The neutral Hᵢ defect in monoclinic InAl₃P₄ (indium aluminum phosphide) (Cm) (48-atom supercell) was studied in optB86b-vdW, where its calculated widest gap near the Fermi level equals 1.531 eV and its calculated gap between filled and empty levels equals 0.000 eV. Within DFT-PBEsol, monoclinic Rb₄K₄Ag₄AsP₃ (Cm) is found to have a volume of 29.2 Å³/atom. The Ta_Ti defect (site 2 of 3) in monoclinic MgTi₅Ni₆ intermetallic (C2/m) (substitution level 1/10) was studied in HISS, where its density of states within about 0.4 eV of the Fermi level equals 0.514 states/eV per atom. Within DFT-r2SCAN, the Ga_Zn defect in orthorhombic Sr₂PtZn intermetallic (Amm2) (substitution level 1/6) is found to have a density of states within about 0.4 eV of the Fermi level of 0.556 states/eV per atom.